Simulation summary

## reaction Ru(acac)2(CO)2* + H* → Ru(acac)(CO)2* + Hacac* on Ru(0001) precovered with 5.0 H per nm², 1.59 nm² cell, Hacac: acetylacetone (enol), acac: acetylacetonate
harmonic transition-state theory on RPBE//rev-vdW-DF2 results
remark: the search may have missed a lower arrangement of the layer; only an estimate, as no saddle converged; may be too fast, as any rise to the separated fragments isn't counted
log10 of the forward rate constant in s⁻¹ (200 °C, per site at unit coverages): 0.9
log10 of the forward rate constant in s⁻¹ (300 °C, per site at unit coverages): 3.2
log10 of the forward rate constant in s⁻¹ (400 °C, per site at unit coverages): 4.8

## Ti(NH)I(a) → TiI(a) + NH(a), TiN(100), N/Ti termination
harmonic transition-state theory on rev-vdW-DF2 results
remark: this method missed its lab check on barriers
log10 of the forward rate constant in s⁻¹ (200 °C): -15.1
log10 of the forward rate constant in s⁻¹ (300 °C): -10.3
log10 of the forward rate constant in s⁻¹ (400 °C): -6.9
log10 of the backward rate constant in s⁻¹ (300 °C, per site at unit coverages): 10.7

## reaction Si(CH3)(N(C(CH3)(NCH(CH3)2))(CH(CH3)2))* → SiN(C(CH3)(NCH(CH3)2))(CH(CH3)2)* + CH3* on Cu(111)
harmonic transition-state theory on r2SCAN+rVV10//rev-vdW-DF2 results
remark: the same calculation in rev-vdW-DF2 missed its lab check on barriers
log10 of the forward rate constant in s⁻¹ (200 °C): -0.3
log10 of the forward rate constant in s⁻¹ (300 °C): 2.0
log10 of the forward rate constant in s⁻¹ (400 °C): 3.5
log10 of the backward rate constant in s⁻¹ (300 °C, per site at unit coverages): 6.4

## reaction Mo(CH2CHCH2)Cp(CO)2* + H* → MoCp(CO)2* + CH3CHCH2* on Mo(111)
harmonic transition-state theory on RPBE//rev-vdW-DF2 results
remark: the path may rise further; only an estimate, as no saddle converged
log10 of the forward rate constant in s⁻¹ (200 °C, per site at unit coverages): 4.8
log10 of the forward rate constant in s⁻¹ (300 °C, per site at unit coverages): 6.4
log10 of the forward rate constant in s⁻¹ (400 °C, per site at unit coverages): 7.5
log10 of the backward rate constant in s⁻¹ (300 °C, per site at unit coverages): -4.3

## Ir–ligand bond scission in Ir(CH3C(O)CC(CH3)O)(acac)* yielding Ir(acac)* + CH3C(O)CC(CH3)O* on Ir(111), acac: acetylacetonate
harmonic transition-state theory on optB88-vdW//rev-vdW-DF2 results
remark: the same calculation in rev-vdW-DF2 missed its lab check on barriers
log10 of the forward rate constant in s⁻¹ (200 °C): 4.7
log10 of the forward rate constant in s⁻¹ (300 °C): 6.5
log10 of the forward rate constant in s⁻¹ (400 °C): 7.7
log10 of the backward rate constant in s⁻¹ (300 °C, per site at unit coverages): 6.7

## reaction cyclo[CCHCHCHCH]* → cyclo[CCCHCHCH]* + H* on Al/Sc-terminated Al3Sc(111) precovered with 13.8 Al per nm², lateral cell area: 1.16 nm²
harmonic transition-state theory on optB88-vdW//rev-vdW-DF2 results
remark: the same calculation in rev-vdW-DF2 missed its lab check on clean surfaces' barriers
log10 of the forward rate constant in s⁻¹ (200 °C): 4.3
log10 of the forward rate constant in s⁻¹ (300 °C): 5.9
log10 of the forward rate constant in s⁻¹ (400 °C): 7.0

## reaction Al(CH3CH(CH2)CH3)2(CH3)* → Al(CH3CH(CH2)CH3)(CH3)* + CH3CH(CH2)CH3* on Al-terminated Al3Ti(110)
harmonic transition-state theory on RPBE//rev-vdW-DF2 results
remark: the reactant is unbound in this method, so this means little
log10 of the forward rate constant in s⁻¹ (200 °C): 8.8
log10 of the forward rate constant in s⁻¹ (300 °C): 9.4
log10 of the forward rate constant in s⁻¹ (400 °C): 9.9

## elementary step SiFI3* → SiFI2* + I* at the Ni/Si-terminated (111) surface of NiSi
harmonic transition-state theory on optB88-vdW//rev-vdW-DF2 results
remark: the same calculation in rev-vdW-DF2 missed its lab check on barriers
log10 of the forward rate constant in s⁻¹ (200 °C): 11.5
log10 of the forward rate constant in s⁻¹ (300 °C): 11.7
log10 of the forward rate constant in s⁻¹ (400 °C): 11.9
log10 of the backward rate constant in s⁻¹ (300 °C, per site at unit coverages): -3.6
log10 of the reaction probability per collision from the gas (300 °C): 0.0

## Al(CH3)3F* → Al(CH3)2F* + CH3* on Rh(111)
harmonic transition-state theory on r2SCAN+rVV10//rev-vdW-DF2 results
remark: the same calculation in rev-vdW-DF2 missed its lab check on barriers; a bond is so stretched that an adsorbate may be little more than its pieces; a pose with a barely broken bond is lower; the path may not begin at the reactant's pose; DFT didn't follow the whole path; the slab's lower magnetic state isn't used
log10 of the forward rate constant in s⁻¹ (200 °C): 11.6
log10 of the forward rate constant in s⁻¹ (300 °C): 11.6
log10 of the forward rate constant in s⁻¹ (400 °C): 11.5

## the reaction SiBr2N(CH3)2* → SiBrN(CH3)2* + Br* on Si-terminated C54-TiSi2(111)
harmonic transition-state theory on RPBE//rev-vdW-DF2 results
log10 of the forward rate constant in s⁻¹ (200 °C): 7.7
log10 of the forward rate constant in s⁻¹ (300 °C): 8.6
log10 of the forward rate constant in s⁻¹ (400 °C): 9.2
log10 of the backward rate constant in s⁻¹ (300 °C, per site at unit coverages): 8.8

## loss of one H atom from adsorbed HCHO to the Ni(111) surface, leaving HCO* and H*
harmonic transition-state theory on RPBE//rev-vdW-DF2 results
log10 of the forward rate constant in s⁻¹ (200 °C): 10.9
log10 of the forward rate constant in s⁻¹ (300 °C): 11.3
log10 of the forward rate constant in s⁻¹ (400 °C): 11.6
log10 of the backward rate constant in s⁻¹ (300 °C, per site at unit coverages): 7.0
log10 of the reaction probability per collision from the gas (300 °C): -4.3

## reaction TaH3(cyclo[CCHCHCHCH])(Cp)* → TaH3(Cp)* + cyclo[CCHCHCHCH]* on Si-terminated TaSi2(10-12)
harmonic transition-state theory on r2SCAN+rVV10//rev-vdW-DF2 results
remark: the same calculation in rev-vdW-DF2 missed its lab check on barriers; the barrier may be too low, as DFT didn't follow the whole path
log10 of the forward rate constant in s⁻¹ (200 °C): 6.8
log10 of the forward rate constant in s⁻¹ (300 °C): 7.9
log10 of the forward rate constant in s⁻¹ (400 °C): 8.7

## reaction Al(N(CH3)2)2(Me-amd)* → Al(N(CH3)2)2* + Me-amd* on Al-terminated θ-CuAl2(001), Me-amd: N,N'-dimethylacetamidinate
harmonic transition-state theory on r2SCAN+rVV10//rev-vdW-DF2 results
remark: the same calculation in rev-vdW-DF2 missed its lab check on barriers
log10 of the forward rate constant in s⁻¹ (200 °C): 4.9
log10 of the forward rate constant in s⁻¹ (300 °C): 6.7
log10 of the forward rate constant in s⁻¹ (400 °C): 7.9
log10 of the backward rate constant in s⁻¹ (300 °C, per site at unit coverages): 4.9
log10 of the reaction probability per collision from the gas (300 °C): 0.0

## the reaction cyclo[C(CH2CH3)(SiH)CHCHCHCH]* → cyclo[C(CH2CH3)(Si)CHCHCHCH]* + H* on Si-terminated IrSi(011) (axes b < a < c)
harmonic transition-state theory on r2SCAN+rVV10//rev-vdW-DF2 results
remark: the same calculation in rev-vdW-DF2 missed its lab check on barriers
log10 of the forward rate constant in s⁻¹ (200 °C): 9.6
log10 of the forward rate constant in s⁻¹ (300 °C): 10.3
log10 of the forward rate constant in s⁻¹ (400 °C): 10.7
log10 of the backward rate constant in s⁻¹ (300 °C, per site at unit coverages): 11.8

## the reaction COOH* → CO* + OH* on Sc/Si-terminated ScSi(010) (axes c < a < b)
harmonic transition-state theory on RPBE//rev-vdW-DF2 results
remark: the program warned about an electronic state; the saddle is mainly another motion than the bond's breaking
log10 of the forward rate constant in s⁻¹ (200 °C): 9.5
log10 of the forward rate constant in s⁻¹ (300 °C): 10.2
log10 of the forward rate constant in s⁻¹ (400 °C): 10.6
log10 of the backward rate constant in s⁻¹ (300 °C, per site at unit coverages): -0.3

## Ta(C2H5)Cl4(ads) → TaCl4(ads) + C2H5(ads) on Al3Ta(110) with Al termination
harmonic transition-state theory on optB88-vdW//rev-vdW-DF2 results
remark: the same calculation in rev-vdW-DF2 missed its lab check on barriers
log10 of the forward rate constant in s⁻¹ (200 °C): 9.0
log10 of the forward rate constant in s⁻¹ (300 °C): 9.7
log10 of the forward rate constant in s⁻¹ (400 °C): 10.2

## elementary step CH3CH* → CH3C* + H* at the Co/Si-terminated (110) surface of CoSi2
harmonic transition-state theory on RPBE//rev-vdW-DF2 results
remark: a much lower path may exist
log10 of the forward rate constant in s⁻¹ (200 °C): 0.8
log10 of the forward rate constant in s⁻¹ (300 °C): 3.0
log10 of the forward rate constant in s⁻¹ (400 °C): 4.6
log10 of the backward rate constant in s⁻¹ (300 °C, per site at unit coverages): 5.1

## splitting of adsorbed Ta(NH)Br into adsorbed TaNBr and one hydrogen adatom on the nitrogen-terminated (10-11) plane of epsilon-phase TaN
harmonic transition-state theory on RPBE//rev-vdW-DF2 results
log10 of the forward rate constant in s⁻¹ (200 °C): 4.1
log10 of the forward rate constant in s⁻¹ (300 °C): 5.6
log10 of the forward rate constant in s⁻¹ (400 °C): 6.7
log10 of the backward rate constant in s⁻¹ (300 °C, per site at unit coverages): 0.6

## CH3NH(ads) → CH3N(ads) + H(ads) on Si-terminated PtSi(011) (axes b < a < c)
harmonic transition-state theory on optB88-vdW//rev-vdW-DF2 results
remark: the same calculation in rev-vdW-DF2 missed its lab check on barriers
log10 of the forward rate constant in s⁻¹ (200 °C): -5.0
log10 of the forward rate constant in s⁻¹ (300 °C): -1.9
log10 of the forward rate constant in s⁻¹ (400 °C): 0.2

## elementary step AlH2I* → AlH2* + I* at the Al/Ni-terminated (110) surface of NiAl
harmonic transition-state theory on RPBE//rev-vdW-DF2 results
log10 of the forward rate constant in s⁻¹ (200 °C): 10.4
log10 of the forward rate constant in s⁻¹ (300 °C): 10.8
log10 of the forward rate constant in s⁻¹ (400 °C): 11.1
log10 of the backward rate constant in s⁻¹ (300 °C, per site at unit coverages): 11.1
log10 of the reaction probability per collision from the gas (300 °C): 0.0

## splitting of surface-bound MoF into surface-bound Mo and F atoms on (10-11)-oriented, Si-terminated hexagonal MoSi2
harmonic transition-state theory on optB88-vdW//rev-vdW-DF2 results
remark: the same calculation in rev-vdW-DF2 missed its lab check on barriers; the saddle has no imaginary mode on a rigid slab; an earlier saddle may be higher
log10 of the forward rate constant in s⁻¹ (200 °C): 1.6
log10 of the forward rate constant in s⁻¹ (300 °C): 3.5
log10 of the forward rate constant in s⁻¹ (400 °C): 4.8
log10 of the backward rate constant in s⁻¹ (300 °C, per site at unit coverages): 8.2

## surface decomposition of CH2OH* to CHOH* + H* on the Si termination of tetragonal-phase WSi2(112)
harmonic transition-state theory on r2SCAN+rVV10//rev-vdW-DF2 results
remark: the same calculation in rev-vdW-DF2 missed its lab check on barriers
log10 of the forward rate constant in s⁻¹ (200 °C): -3.9
log10 of the forward rate constant in s⁻¹ (300 °C): -1.0
log10 of the forward rate constant in s⁻¹ (400 °C): 1.0

## reaction SiCl* + H* → HCl* + Si* on Si-terminated MnP-type RhSi(011) (axes b < a < c)
harmonic transition-state theory on rev-vdW-DF2 results
remark: this method missed its lab check on barriers
log10 of the forward rate constant in s⁻¹ (200 °C, per site at unit coverages): -0.7
log10 of the forward rate constant in s⁻¹ (300 °C, per site at unit coverages): 1.7
log10 of the forward rate constant in s⁻¹ (400 °C, per site at unit coverages): 3.4
log10 of the backward rate constant in s⁻¹ (300 °C, per site at unit coverages): 9.0

## loss of one H atom from adsorbed CH2OH to the W(110) surface, leaving CHOH* and H*
harmonic transition-state theory on rev-vdW-DF2 results
remark: this method missed its lab check on barriers
log10 of the forward rate constant in s⁻¹ (200 °C): 8.7
log10 of the forward rate constant in s⁻¹ (300 °C): 9.5
log10 of the forward rate constant in s⁻¹ (400 °C): 10.0
log10 of the backward rate constant in s⁻¹ (300 °C, per site at unit coverages): 5.4